Task: estimate the r²SCAN result for interstitial He at the 90° Shockley partial in Ge (space group Fd-3m) (Burgers vector 1/6⟨112⟩, line along ⟨110⟩, glide plane (111), core structure: glide set, with the single-period reconstruction, one defect per 16.1 Å of line).
Answer: nearest-neighbor distance of He in bulk, q = 0 2.51 Å, Löwdin charge of He in the bulk, charge state 0 0.05 e and relaxation volume in the bulk, charge state 0 4.7 Å^3